Calculated properties

Compound; Space group; Method; Result
Ra3Sr3SO5; Cm, no. 8; PET-MAD-S 1.6+D3(BJ) (machine-learned potential); "highest zone-center phonon frequency of the computed cell 401.8 1/cm; mixing energy relative to RaSrS2 and RaSrO2 in the R-3m structure 32.66 meV/atom"
LiAlTe2 (lithium aluminum telluride); P3m1, no. 156; vdW-DF3-opt1; highest zone-center phonon frequency of the computed cell 367.0 1/cm
1T-HfS2; P-3m1, no. 164; r2SCAN+D3(BJ); highest zone-center phonon frequency of the computed cell 338.9 1/cm
HfZrB2 (hafnium zirconium boride); Amm2, no. 38; MACE-MPA-0 (machine-learned potential); "highest zone-center phonon frequency of the computed cell 505.6 1/cm; mixing energy relative to HfB and ZrB in the Cmcm structure 7.631 meV/atom"